DFT results

| formula | space group | theory | energy relative to the P-4m2 order with 33% unlike pairs [meV/atom] |
|---|---|---|---|
| Hg2SeTe | I212121 | PBEsol | -2.076 |